## BeHg$_{3}$S$_{2}$Se$_{2}$ (R3m)
PET-OMAD-S (machine-learned potential) results
lowest optical phonon at the zone centre (negative if imaginary): 14.22 cm⁻¹

## TaPt$_{2}$Se$_{3}$Te$_{3}$ (P3m1)
r2SCAN+D3(BJ) results
density of states within about 0.2 eV of the Fermi level: 0.421 states/eV per atom

## carbon dioxide (P4$_{2}$/mnm), P42/mnm starting geometry
RPA@r2SCAN results
energy relative to the Pbcn structure: -12.43 meV/atom

## Ni$_{2}$PdSn$_{2}$ (P3m1)
MACE-MPA-0 (machine-learned potential) results
volume: 16.8 Å³/atom